DFT results

Ge2SiC (R-3m), at p = 1.5 GPa | r2SCAN+rVV10 | volume strain εV: -1.569 %
Y4Ir3Au (P4/mmm), at 3 GPa | r²SCAN | volume strain εV: -2.290 %
MgCdZnSe3 (P63mc), at p = 3 GPa | HSE | volume strain εV: -4.984 %
PdNi5Te6Se2 (R3m), at p = 1.5 GPa | r²SCAN | volume strain εV: -1.656 %